amorphous Ta2O5 surface with an OH density of 4.7 nm⁻², tricarbonyl(1,3-cyclohexadiene)ruthenium adsorbed, 1.27 nm² surface unit cell, gas-phase pressure of 10 Pa / transition-state theory on ωB97M-V//r²SCAN+rVV10 (remark: not checked against measurements; one patch of a glass that a learned potential made; the slab has a lower form) / log10 θ_mol,eq (fractional, non-reactive) at 250 °C: -4.1